At the DFT (PBEsol) level, cubic KSrHgBi (F-43m) shows a formation energy of -0.6 eV/atom.

At the HSE06 hybrid DFT level, Zr2AlN (R-3m) shows a formation energy of -1.1 eV/atom.

At the PET-MAD-S 1.6+D3(BJ) (machine-learned potential) level, tetragonal In2SbBi (I-42d) shows a formation energy of -0.1 eV/atom.

According to r2SCAN meta-GGA, cubic ordered LiMg0.75Zn0.25As (P-43m) has a formation energy of -0.8 eV/atom.

At the DFT-LDA level, cubic NaK2P (Fm-3m) shows a formation energy of -0.2 eV/atom.

According to r2SCAN meta-GGA, tetragonal VFe2Rh (I4/mmm) (remark: doubtful) has a formation energy of -0.1 eV/atom.

According to TM, trigonal Au2CuAl3 (P-3m1) has a formation energy of -0.2 eV/atom.

According to SOGGA, Ra2LaPO6 (Fm-3m) has a formation energy of -2.8 eV/atom.